Calculated properties

## B2SO6 [P21/c]
HSE06 results
computed band gap: 8.77 eV

## Fe₆Sn₂₃ [Fm3̄m]
r²SCAN results
net moment: 0.00 μB per atom

## Sm₄IrTl [F4̄3m], (110) facet
r²SCAN results
surface energy: 1.08 J/m²

## pyrite-type rhodium diselenide [Pa3̄]
r2SCAN+rVV10 results
density: 7.92 g/cm³
energy above competing phases: 48 meV/atom
cohesive energy: 4.22 eV/atom
states at Fermi level: 0.76 per eV per atom
experiment: density = 8.03 g/cm³ (pyrite, powder, experimental density)